* orthorhombic PbSrZr₂O₆ (space group Amm2): HSE06@PBE calculated minimum direct band gap 5.071 eV
* rhombohedral Hf₂Ti₂C₃N (space group R3m), uniaxially strained by -1.6% along [11̄00]: DFT (PBE) mean density of states in a window of roughly ±0.2 eV centred on EF 0.185 states/eV per atom, E_strained − E_unstrained 4.106 meV atom⁻¹, uniaxial stress (+ tensile, − compressive) -7.285 GPa